DFT results

ωB97M-V//r2SCAN+rVV10 predicts that the etch step CH2F2(g) → CH2F (on 1 O and 1 Ti) + F (on 1 Ti) (CH2F2 breaking its C-F bond) on (110)-oriented rutile TiO2 with a bare surface (1.15 nm² cell) (remark: not checked against measurements; sensitive to the slab's thickness) has an adsorption energy before reaction (negative if bound) of -0.81 eV and a reaction energy (from the separated reactants to the product) of -2.04 eV.
transition-state theory on r2SCAN+rVV10 predicts that the reaction Ru(EtCp)2 → C14H17Ru* + H* (by C-H scission, on the surface's metal atoms; Ru(EtCp)2 = bis(ethylcyclopentadienyl)ruthenium) at a full inhibitor layer of 1,3-dimethylimidazol-2-ylidene (bound by IMe → C5H7N2* + ½ H2; 3.4 per nm²) on clean TiN(100) surface (1.78 nm² cell, gas at 10 Pa) (remark: not checked against measurements; other bonds change too; with estimated vibrations) has a log10 of the reverse rate constant in s⁻¹ (250 °C) of 4.2.